First-principles data

A C atom (in C5O5W; bonded to O and W, and to Ru of the surface) of reacted W(CO)6 (split into C5O5W (on Ru) and CO (on Ru)) on bare Ru(0001) slab (coverage 0.99 per nm²) was studied in PBEsol ΔSCF on r2SCAN+rVV10 geometries (remark: its lab check passed, but had no case like this; other products may be lower), where its core-level C 1s binding energy (from the Fermi level, calibrated to one measured line) equals 285.39 eV.

A C atom (in C13H17Hf; bonded to 3 H and Hf) of the adsorbed product of the step O-H* + Hf(MeCp)2Me(OMe) → O-Hf(MeCp)2Me* + MeOH on hydroxylated monoclinic HfO$_{2}$($\bar{1}$11) surface (2.3 terminal OH/nm², 2.3 bridging OH/nm²) (coverage 0.76 per nm²) was studied in r2SCAN ΔSCF on r2SCAN+rVV10 geometries (remark: its lab check passed, but had no case like this; the product may have lower forms), where its core-level C 1s binding energy (from the vacuum level of the adsorbate-free surface, calibrated to one measured line) equals 288.07 eV.

A C atom (in C6H6N; bonded to H and 2 C; one of 5 alike) of the adsorbed product of the step OH* + aniline → NHPh* + H2O on amorphous SiO$_{2}$ with 4.1 OH groups/nm² (coverage 0.69 per nm²) was studied in r2SCAN ΔSCF on r2SCAN+rVV10 geometries (remark: its lab check passed, but had no case like this; one small patch, and a learned potential made the glass; the surface is metastable, as it has a lower form; the product may have lower forms), where its core-level C 1s binding energy (from the vacuum level of the adsorbate-free surface, calibrated to one measured line) equals 289.97 eV.

A C atom (bonded to H, O and 2 C) of intact adsorbed AlMe2(OiPr) on adsorbate-free CoSi$_{2}$(111) cut to expose an intact Si-Co-Si sandwich layer (coverage 0.91 per nm²) was studied in RPBE ΔSCF on r2SCAN+rVV10 geometries (remark: its lab check passed, but had no case like this; at best metastable, as a reacted form is lower), where its core-level C 1s binding energy (from the Fermi level, calibrated to one measured line) equals 286.08 eV.